DFT results

Mn substituting for In in Bi<sub>3</sub>In<sub>5</sub>S<sub>12</sub> (C2/m) (Wyckoff site 4i, x = 0.4, y = 0, z = 0.01) was studied in r2SCAN with HSE06 band edges, where its N<sub>unpaired</sub> (q = +5) equals 3.

Within r2SCAN with HSE06 band edges, O substituting for S in tetragonal SiS<sub>2</sub> (I-42d) is found to have a N<sub>unpaired</sub> (q = +1) of 1, a N<sub>unpaired</sub> (q = 0) of 0.00 and a N<sub>unpaired</sub> (q = -2) of 0.00.

Al substituting for Ge in CaGe<sub>2</sub>O<sub>5</sub> (P-1) (1a (0, 0, 0)) was studied in r2SCAN with HSE06 band edges (remark: further charges may be stable), where its N<sub>unpaired</sub> (q = 0) equals 1 and its N<sub>unpaired</sub> (q = -1) equals 0.00.

Mg substituting for Li in KLi<sub>4</sub>NbO<sub>5</sub> (P-1) (Wyckoff site 2i, x = 0.16, y = -0.0, z = 0.38) was studied in r2SCAN with HSE06 band edges, where its N<sub>unpaired</sub> (q = +1) equals 0.00 and its N<sub>unpaired</sub> (q = 0) equals 1.

I on Se's site in Rb2Se2 (P-62m) (site 4h at 1/3 2/3 0.2) was studied in r2SCAN+rVV10 with HSE06 band edges (remark: further charges may be stable), where its N<sub>unpaired</sub> (q = 0) equals 1 and its N<sub>unpaired</sub> (q = -1) equals 0.00.

Within r2SCAN with HSE06 band edges, a vacancy on the Mg sublattice in MgGa<sub>2</sub>SiAs<sub>4</sub> (I-42m) is found to have a N<sub>unpaired</sub> (q = -1) of 1 and a N<sub>unpaired</sub> (q = -2) of 0.00.

Within r2SCAN with HSE06 band edges, N substituting for O in Li<sub>4</sub>Ca(BO<sub>3</sub>)<sub>2</sub> (Pnnm) (at (x, y, z) = (0.25, 0.86, 0), Wyckoff 4g) is found to have a N<sub>unpaired</sub> (q = +1) of 0.00, a N<sub>unpaired</sub> (q = 0) of 1 and a N<sub>unpaired</sub> (q = -1) of 0.00.

Within r2SCAN with HSE06 band edges, a vacancy on the Si sublattice in Ag<sub>2</sub>HgSiS<sub>4</sub> (Pmn2<sub>1</sub>) (remark: further charges may be stable) is found to have a N<sub>unpaired</sub> (q = +2) of 0.00, a N<sub>unpaired</sub> (q = 0) of 0.00, a N<sub>unpaired</sub> (q = -2) of 0.00, a N<sub>unpaired</sub> (q = -3) of 1 and a N<sub>unpaired</sub> (q = -4) of 0.00.

Within r2SCAN with HSE06 band edges, P substituting for Si in ZrSi<sub>2</sub>O<sub>6</sub> (C2/c) (remark: further charges may be stable) is found to have a N<sub>unpaired</sub> (q = +1) of 0.00, a N<sub>unpaired</sub> (q = 0) of 1 and a N<sub>unpaired</sub> (q = -1) of 0.00.

F vacancy in ScInF4 (C2/c) (site 8f at 0.11 0.1 0.94) was studied in r2SCAN with HSE06 band edges (remark: further charges may be stable), where its N<sub>unpaired</sub> (q = +1) equals 0.00, its N<sub>unpaired</sub> (q = 0) equals 1 and its N<sub>unpaired</sub> (q = -1) equals 0.00.

A vacancy on the Rh sublattice in BiRhSe (P2<sub>1</sub>3) was studied in r2SCAN with HSE06 band edges (remark: further charges may be stable), where its N<sub>unpaired</sub> (q = 0) equals 1, its N<sub>unpaired</sub> (q = -1) equals 0.00 and its N<sub>unpaired</sub> (q = -2) equals 1.

Li substituting for Zn in Cd<sub>2</sub>ZnS<sub>3</sub> (Imm2) was studied in r2SCAN with HSE06 band edges, where its N<sub>unpaired</sub> (q = +1) equals 0.00, its N<sub>unpaired</sub> (q = 0) equals 1 and its N<sub>unpaired</sub> (q = -1) equals 0.00.